First-principles data

Neutral interstitial H in Cu1 Pd2 Sn1 (Pmmm) (32-site supercell, all Δμ = 0 relative to the elemental phases) was studied in r²SCAN, where its formation energy E_f equals 0.07 eV. Neutral interstitial Mg in Mg4 Pd2 Sn5 (P2/m) (33-site supercell, all Δμ = 0 relative to the elemental phases) was studied in GGA-PBEsol, where its formation energy E_f equals 0.85 eV.